{"formula": "InScF4", "sg": "C2/c, #15", "xc": "r²SCAN+SOC", "computed direct gap Eg,dir [eV]": 2.973}
{"formula": "γ-InSe", "sg": "R3m", "case": "at 4.5 GPa", "xc": "evGW0@r²SCAN", "computed direct gap Eg,dir [eV]": 1.518, "observed": "InSe (rhombohedral, R3m) at ambient pressure: smallest direct gap = 1.35 eV"}
{"formula": "Bi2CuBa2Li", "sg": "P-6m2, #187", "xc": "HSE06 hybrid DFT", "computed direct gap Eg,dir [eV]": 0.457, "mh* (harmonic average over directions) [m₀]": 0.080}
{"formula": "KCs2Br3", "sg": "P-3m1, #164", "xc": "HSE06 hybrid DFT", "computed direct gap Eg,dir [eV]": 5.404}
{"formula": "NbScCa2O6", "sg": "Fm-3m, #225", "xc": "HSE06 hybrid DFT", "computed direct gap Eg,dir [eV]": 4.342}
{"formula": "InAlN2", "sg": "Pmn21", "case": "+0.8% uniaxial strain along [010]", "xc": "DFT-LDA", "computed direct gap Eg,dir [eV]": 1.153, "observed": "Al0.5In0.5N (alloy, wurtzite, P63mc): optical gap = 2.56 eV (film, sputtered on sapphire, degenerate n-type 10^20-10^21 cm-3, Burstein-Moss shifted)"}
{"formula": "ilmenite-type ZnGeO3", "sg": "R-3", "case": "on the lattice of ZnTiO3", "xc": "AK13", "computed direct gap Eg,dir [eV]": 3.269}
{"formula": "ordered Ga0.75Al0.25As", "sg": "R3m, #160", "case": "on the lattice of Ga3AlP4", "xc": "PBE0", "computed direct gap Eg,dir [eV]": 2.926, "observed": "Ga0.75Al0.25As (alloy, F-43m): band gap = 1.81 eV (film, 300 K, direct, reflectivity)"}